First-principles data

PtPd3Ni4 (I4/mmm); EAM (force field); C44 84.63 GPa; νH 0.358; polycrystalline longitudinal sound velocity 4.473 km s⁻¹; transverse acoustic velocity vT in polycrystalline form 2.101 km s⁻¹; θD from elastic constants 300.1 K
Ca3SeO6 (R-3); MACE-MPA-0 (machine-learned potential); C44 47.64 GPa; νH 0.297; polycrystalline longitudinal sound velocity 6.936 km s⁻¹; transverse acoustic velocity vT in polycrystalline form 3.724 km s⁻¹; θD from elastic constants 530.6 K
BaOsF6 (R-3); DFT (PBEsol); C44 10.88 GPa; max. atomic spin moment ms 1.146 Bohr magnetons; νH 0.320; polycrystalline longitudinal sound velocity 2.773 km s⁻¹; transverse acoustic velocity vT in polycrystalline form 1.428 km s⁻¹; θD from elastic constants 196.0 K
TiAgZn₂ (Fm3̄m, #225); HSE12; C44 66.54 GPa; νH 0.333; polycrystalline longitudinal sound velocity 4.655 km s⁻¹; transverse acoustic velocity vT in polycrystalline form 2.329 km s⁻¹; θD from elastic constants 312.6 K
AlSc₂CSn (P4/mmm, #123); PET-OMAD-S (machine-learned potential); C44 78.32 GPa; νH 0.226; polycrystalline longitudinal sound velocity 6.320 km s⁻¹; transverse acoustic velocity vT in polycrystalline form 3.760 km s⁻¹; θD from elastic constants 485.5 K
Ga₄Al₂PSb₅ (P3m1, #156); DFT (PBEsol); C44 25.39 GPa; νH 0.266; estimated Vickers hardness (empirical correlation) 4.712 GPa; polycrystalline longitudinal sound velocity 4.447 km s⁻¹; transverse acoustic velocity vT in polycrystalline form 2.512 km s⁻¹; θD from elastic constants 276.5 K
MnAl₂SnO₆ (R3, #146); rigid-ion Morse (force field); C44 74.03 GPa; νH 0.288; polycrystalline longitudinal sound velocity 7.464 km s⁻¹; transverse acoustic velocity vT in polycrystalline form 4.071 km s⁻¹; θD from elastic constants 627.1 K
Sc3Sn (Pm-3m); DFT (r2SCAN); C44 41.03 GPa; νH 0.307; polycrystalline longitudinal sound velocity 4.827 km s⁻¹; transverse acoustic velocity vT in polycrystalline form 2.546 km s⁻¹; θD from elastic constants 298.4 K
Sr6CSeCl6 (P4/mmm), on the lattice of Sr6CTeCl6; DFT (PBEsol); C44 13.65 GPa; νH 0.230; polycrystalline longitudinal sound velocity 4.122 km s⁻¹; transverse acoustic velocity vT in polycrystalline form 2.442 km s⁻¹; θD from elastic constants 258.2 K
Ta₂Co₃NiSi₆ (R3m, #160); MACE-MPA-0 (machine-learned potential); C44 63.03 GPa; νH 0.351; polycrystalline longitudinal sound velocity 5.893 km s⁻¹; transverse acoustic velocity vT in polycrystalline form 2.822 km s⁻¹; θD from elastic constants 391.1 K
Ir₄Co₅Ni (P6̄m2, #187); MACE-MPA-0 (machine-learned potential); C44 94.46 GPa; νH 0.297; polycrystalline longitudinal sound velocity 5.413 km s⁻¹; transverse acoustic velocity vT in polycrystalline form 2.909 km s⁻¹; θD from elastic constants 414.3 K
YBr₃ (R3̄, #148); MACE-MPA-0+D3(BJ) (machine-learned potential); C44 5.37 GPa; νH 0.268
Cu2HgSnSe4 (I-4); PET-MAD-S 1.6 (machine-learned potential); C44 28.97 GPa; νH 0.347; polycrystalline longitudinal sound velocity 3.603 km s⁻¹; transverse acoustic velocity vT in polycrystalline form 1.742 km s⁻¹; θD from elastic constants 200.0 K
Sc₅Co₄Sn (P4/mmm, #123); PET-OMat-S (machine-learned potential); C44 42.15 GPa; νH 0.294; polycrystalline longitudinal sound velocity 5.200 km s⁻¹; transverse acoustic velocity vT in polycrystalline form 2.808 km s⁻¹; θD from elastic constants 364.2 K
Ir2PbGa2 (P63/mmc); MACE-MPA-0 (machine-learned potential); C44 56.97 GPa; νH 0.366; polycrystalline longitudinal sound velocity 3.543 km s⁻¹; transverse acoustic velocity vT in polycrystalline form 1.630 km s⁻¹; θD from elastic constants 202.6 K
LiSc₂CSn (P4/mmm, #123); PET-OMAD-S (machine-learned potential); C44 49.90 GPa; νH 0.218; polycrystalline longitudinal sound velocity 5.978 km s⁻¹; transverse acoustic velocity vT in polycrystalline form 3.589 km s⁻¹; θD from elastic constants 459.9 K